First-principles data

r²SCAN ΔSCF on r²SCAN+rVV10 geometries predicts that a surface Pd atom (bonded to 9 Pd, and to Ti of the adsorbate; 0.1 Å above the adsorbate-free surface's top heavy atom) beside the adsorbed product of the step Ti(NMe2)4 → Ti(NMe2)3* + NMe2* on Pd(111) (clean surface) (adsorption density 0.95 nm⁻²) (remark: its lab check passed, but had no case like this; the product may have lower forms) has a Pd 3d5/2 binding energy (referenced to the Fermi level, calibrated to one measured line) of 335.76 eV, a palladium 3d5/2 core-electron binding energy shift (ΔCEBE) from the same level in the substrate of 0.67 eV, a Pd 3d5/2 CLS in the initial-state approximation, relative to the substrate peak of 0.16 eV and a final-state term of ΔE_B(Pd 3d5/2) relative to the substrate peak of 0.51 eV.